First-principles data

compound; space group; theory; remark; ΔH_mix relative to MnAu₈Cu₂ (C2/m) and MnAg₈Cu₂ (C2/m) [meV/atom]
Ag₂Au₆Cu₂Mn; No. 12; vdW-DF2; doubtful: it includes the strain energy of another functional's geometry; -21.35
Ag₄Au₄Cu₂Mn; No. 8; HSE06; doubtful: it includes the strain energy of another functional's geometry; -34.24